At the r2SCAN+rVV10 level, Cs2UNp2S6 [C2/m, No. 12] shows an electron effective mass along [100] of 0.82 m0, an electron effective mass along the b axis of 1.2 m0 and an out-of-plane (⊥ ab) electron effective mass m* of 29 m0. At the r2SCAN meta-GGA level, CaRh2Bi2 [P2_1/m, No. 11] shows a CIELAB lightness of 76, a color coordinate a* of 2, a colour coordinate b* of 13 and a CIELAB chroma C* of 13. At the r2SCAN meta-GGA level, Ca2CoCu3Ge4 [P-4m2, No. 115] shows a K0 of 85 GPa. At the r2SCAN+U+rVV10 level, potassium oxopentachloromolybdate(V) [Pnma, No. 62] shows a shear modulus of elasticity of 10.0 GPa, a Young's modulus E of 25.5 GPa, a Poisson's ratio σ of 0.27, a density of 2.79 g/cm3, a K of 18.4 GPa and an A^U of 0.39. At the r2SCAN meta-GGA level, ScP2O7 [P2_1, No. 4] shows a C11 of 111 GPa, a C12 of 55.0 GPa, a C13 of 43.3 GPa, a C22 of 87.9 GPa, a C23 of 51.9 GPa and a C33 of 64.9 GPa. At the r2SCAN meta-GGA level, Ca2RuPtN [P4/mmm, No. 123] shows a σ_abs/V for a small spherical nanoparticle in water at λ = 400–700 nm of 37 μm²/μm³ and a σ_abs/V for a small spherical nanoparticle in water at λ = 700–1350 nm of 3.9 μm²/μm³. According to r2SCAN+rVV10, C20H15FN2O2 [P-1, No. 2] has an E_above_hull of 260 meV/atom, an atomization energy per atom of 5.25 eV atom⁻¹ and a density of 1.49 g/cm3. According to r2SCAN meta-GGA, VNiPd4 [C2/m, No. 12] has a mean Bader basin volume V_Bader of V of 10.0 Å3, a mean Bader basin volume V_Bader of Ni of 11.6 Å3 and a mean Bader basin volume V_Bader of Pd of 15.7 Å3.